First-principles data

Calculations on La2Cs2AsS2 [R-3m] with optB86b-vdW yield a density ρ of 4.31 g/cm^3, a formation energy ΔEcp relative to the most competing phases of 43 meV/atom and an electronic DOS g(EF) of 0.34 per eV per atom. Calculations on ScPtAl [Pnma] with phonons alone in r2SCAN, at 300 K yield an electronic mean free path ℓ at T = 300 K calculated with r²SCAN of 6.9 nm. Calculations on In2Ca8O11 [C2/m] with r2SCAN yield a volume per atom of 13 Å^3/atom. With HSE06, we obtain for BaCa4Te5 [R-3m] a computed direct band gap of 2.70 eV and a computed band gap with SOC of 1.65 eV. Calculations on the (021) surface of ZrGaGe2 [Cmcm] with r2SCAN yield an E_surf of 1.1 J/m^2. Calculations on Bi2Te3O12 [C2/c] with r2SCAN yield a formation energy of -1.1 eV/atom. Calculations on ZnCd3O4 [Pmn2_1] with r2SCAN yield a formation energy of -1.3 eV/atom. Calculations on NaDyO2 [I41/amd] with r2SCAN+rVV10 yield a CBM effective mass of 0.57 m₀.